Calculated properties

compound & symmetry & case & functional & remark & specific surface energy [J m⁻²] & measured \\
\hline
Cd$_{5}$S$_{3}$Se$_{2}$ & R3m, #160 & (11$\bar{2}$0) surface plane, 6.4 Å thick & MS2 & doubtful: it includes the strain energy of another functional's geometry & 0.40 & - \\
D019 Ti$_{3}$Sn & - & (0001) surface plane, 7.0 Å thick & DFT (LDA) & doubtful: it includes the strain energy of another functional's geometry & 1.92 & - \\
hexagonal Na$_{3}$Sb & - & (10$\bar{1}$0) surface plane, 9.2 Å thick & revPBE & doubtful: it includes the strain energy of another functional's geometry & 0.59 & - \\
CuInO2 & P3m1 & (11-20) surface, 3.4 Å film & revPBE & - & 0.46 & - \\
HfNbW2C3 & R3m, rhombohedral & (11-20) surface, 6.3 Å film & DFT-r2SCAN & doubtful: it includes the strain energy of another functional's geometry & 3.02 & - \\
TiTaRu$_{2}$ & P4/mmm, #123 & (110) surface plane, 6.5 Å thick & DFT-PBE & doubtful: it includes the strain energy of another functional's geometry & 2.27 & - \\
TiWSi$_{4}$ & F222, #22 & (110) surface plane, 8.2 Å thick & PW91 & doubtful: it includes the strain energy of another functional's geometry & 2.24 & - \\
YScN$_{2}$ & P4/mmm, #123 & (110) surface plane, 11.8 Å thick & DFT-r2SCAN & doubtful: it includes the strain energy of another functional's geometry & 1.08 & - \\
CuPt-type InGaAs$_{2}$ & - & (11$\bar{2}$0) surface plane, 4.2 Å thick & DFT-PBE & - & 0.37 & - \\
LiBiSeTe & Pmn2$_{1}$, #31 & (100) surface plane, 8.9 Å thick & rev-vdW-DF2 & doubtful: it includes the strain energy of another functional's geometry & 0.35 & - \\
BiSeCl & Pnma, #62 & (001) surface plane, 7.5 Å thick & AM05 & doubtful: it includes the strain energy of another functional's geometry & 0.09 & - \\
PtAgCuZn & Pmm2, #25 & (110) surface plane, 11.2 Å thick & r2SCAN+D3(BJ)-ATM+SOC & doubtful: it includes the strain energy of another functional's geometry & 1.41 & - \\
Ni$_{3}$In$_{2}$Sb$_{2}$ & C2/m, #12 & (001) surface plane, 5.0 Å thick & DFT-PBEsol & - & 0.67 & - \\
Ga$_{2}$S$_{3}$ & Imm2, #44 & (110) surface plane, 13.7 Å thick & DFT-PBE & doubtful: it includes the strain energy of another functional's geometry & 0.35 & - \\
stishovite (SiO$_{2}$) & - & (100) surface plane, 6.4 Å thick & RPBE & doubtful: it includes the strain energy of another functional's geometry & 0.70 & SiO2 (amorphous): mean surface energy 0.26 J/m² (siloxane (Si-O-Si) surface) \\
HfPtGe$_{2}$ & Pmn2$_{1}$, #31 & (100) surface plane, 7.6 Å thick & PW91 & doubtful: it includes the strain energy of another functional's geometry & 1.28 & - \\
CdZn$_{3}$S$_{4}$ & P3m1, #156 & (11$\bar{2}$0) surface plane, 9.8 Å thick & DFT-r2SCAN & doubtful: it includes the strain energy of another functional's geometry & 0.44 & - \\
WMoSi4 & C2/m & (100) surface, 7.8 Å film & RPBE & doubtful: it includes the strain energy of another functional's geometry & 2.36 & - \\
ZrTiSi$_{2}$ & Pmn2$_{1}$, #31 & (100) surface plane, 7.4 Å thick & PET-OMat-S (machine-learned potential) & - & 1.81 & - \\
In$_{2}$GaN$_{3}$ & P3m1, #156 & (11$\bar{2}$0) surface plane, 5.1 Å thick & PBE+D3(BJ) & doubtful: it includes the strain energy of another functional's geometry & 1.63 & - \\
LiYNCl & R3m & (11-20) surface, 7.0 Å film & MACE-MPA-0 (machine-learned potential) & - & 0.98 & - \\
L12 Ni3Mn & Pm-3m & (111) surface, 4.0 Å film & DFT-PBEsol & - & 2.37 & - \\
GeSiCSn & P3m1, #156 & (11$\bar{2}$0) surface plane, 5.6 Å thick & DFT (LDA) & doubtful: it includes the strain energy of another functional's geometry & 1.16 & - \\
hcp Pb & - & (0001) surface plane, 5.8 Å thick & PET-OMAD-S (machine-learned potential) & - & 0.24 & Pb (fcc, Fm-3m): mean surface energy 0.6 J/m² \\